First-principles data

Formula; Symmetry; System; Theory; Remark; Energy of substitution [eV]
ordered In0.5Ga0.5Sb; Pm, No. 6; Sb-site Si (site 5 of 6), 1/12 substitution; LDA; doubtful: it includes the strain energy of another functional's geometry; 0.77